* Ag<sub>2</sub>ZnSiSSe<sub>3</sub> (Cm), -2.4% biaxial strain in the (100) plane, other dimensions held: HSE06 mean distance to the closest neighbouring atom 2.303 Å, min. Se–1NN distance 2.264 Å, maximum distance from Se to its first-shell neighbors 2.631 Å
* Sc<sub>2</sub>SnSeS<sub>3</sub> (Cm): PET-OMat-S (machine-learned potential) cell volume per atom 24.8 Å3/atom
* ordered HgS<sub>0.25</sub>Se<sub>0.75</sub> (Pm): PBEsol theoretical band gap 0.00 eV
* TiTaV2Ge2 (P4mm): PBEsol product of resistivity and electron mean free path in the ab plane 13.63 10⁻¹⁶ Ω m², ρλ along the c-axis 19.29 10⁻¹⁶ Ω m², Poisson's ratio (Hill) 0.382